{"compound": "CuSe", "space_group": "P4/nmm", "measured": "CuSe (α, P63/mmc): formation enthalpy -39.5 kJ/mol (298 K)", "method": "rev-vdW-DF2", "remark": "doubtful: it includes the strain energy of another functional's geometry", "formation energy [eV/atom]": -0.07}
{"compound": "zirconium(IV) sulfide", "system": "free-standing 2D crystal, uniaxial ε = -0.75% along the shortest lattice translation", "method": "WC", "lowest optical phonon at the zone centre (negative if imaginary) [cm⁻¹]": 153.1}
{"compound": "CsBiTi2O6", "space_group": "P4/mmm", "method": "SCAN", "remark": "doubtful", "computed band gap [eV]": 1.92}
{"compound": "MgSnSiO5", "space_group": "Amm2", "system": "+1.6% uniaxial strain along [001]", "method": "rigid-ion Morse (force field)", "volume [Å³/atom]": 11.4}